Within r2SCAN, CaScAgAu [P4mm, #99] is found to have a density of states at the Fermi energy including spin-orbit interaction of 0.63 per eV per atom.
Ca₃La [P4/nmm, #129] was studied in r2SCAN (remark: metallic, and in good metals electrons carry most of the heat), where its K/G equals 1.71, its longitudinal speed of sound equals 3.63 km/s, its speed of sound (transverse waves) equals 2.08 km/s, its mean sound speed equals 2.31 km/s, its Debye temperature equals 198 K and its theoretical minimum κL equals 0.36 W/(m K).
Within r2SCAN, Sc₆Ge₂AsTe₃ [C2/m, #12] is found to have a compression modulus of 75 GPa.
Within r²SCAN shifted to the HSE06 gap, Sr₄(CN₂)N₂ [Pnma, #62] is found to have an index of refraction along a at a wavelength of 589 nm of 2.44, a refractive index at 589 nm for light polarized along b of 2.30 and a refractive index at 589 nm for light polarized along c of 2.34.
Within r2SCAN, the 193Ir Mössbauer spectrum of HfCoIrZn [F-43m] is found to have an Ir isomer shift relative to Ir metal of 0.92 mm/s.
RaAc₂PdO₅ [P4/mbm, #127] was studied in r²SCAN shifted to the HSE06 gap, where its refractive index extrapolated to infinite wavelength equals 2.12, its electronic dielectric constant equals 4.50, its 589 nm refractive index equals 2.17, its long-wavelength birefringence equals 0.047, its birefringence at 589 nm equals 0.057 and its Abbe number Vd equals 30.
Within r2SCAN, TiV₄Mo [F4̄3m, #216] is found to have a mean net atomic charge of Ti from Bader analysis of 1.26 e, a mean net atomic charge of V from Bader analysis of -0.12 e and a mean net atomic charge of Mo from Bader analysis of -0.78 e.
Within r²SCAN+U shifted to the HSE06 gap, Mg₄FeO₅ [P1̄, #2] is found to have a photon energy at which the direct absorption coefficient reaches 1 μm⁻¹ of 3.87 eV, a computed absorption threshold measured from the band-gap energy of 0.44 eV, a photon energy at which the direct absorption coefficient reaches 10 μm⁻¹ of 3.92 eV, a direct absorption coefficient at 589 nm of 0.00 per μm and a photovoltaic efficiency limit of a 0.5 μm film from direct optical transitions of 0.2 %.
Within r2SCAN, Cr₄GaC₂As [P6̄m2, #187] is found to have a plasma frequency ωp of 2.57 eV, a vF,rms of 2.88 ×10⁵ m/s, a λ × ρ0 of 23.7 ×10⁻¹⁶ Ω m², a minimum unscreened plasma frequency of 2.13 eV, a maximum plasma frequency of 2.76 eV and a figure of merit ρλ along the optimal transport axis of 20.0 ×10⁻¹⁶ Ω m².
Within r²SCAN+rVV10 shifted to the HSE06 gap, RbK₂PuI₆ [R3, #146] is found to have a refractive index extrapolated to infinite wavelength of 1.72, an electronic dielectric constant of 2.97, a 589 nm refractive index of 1.76, a long-wavelength birefringence of 0.005, a birefringence at 589 nm of 0.006 and an Abbe number Vd of 29.
Ac2CoRhO6 [P21/c] was studied in r²SCAN+U, where its density of states at the Fermi energy including spin-orbit interaction equals 0.19 per eV per atom.
Within r2SCAN, Mg4PdZn3 [P4/mmm] is found to have a number of electrons in occupied 4d states per Pd atom of 9.7, a centre of gravity of the occupied Pd 4d states with respect to the Fermi energy of -3.36 eV, a number of electrons in occupied 3d states per Zn atom of 10 and a centre of gravity of the occupied Zn 3d states with respect to the Fermi energy of -7.68 eV.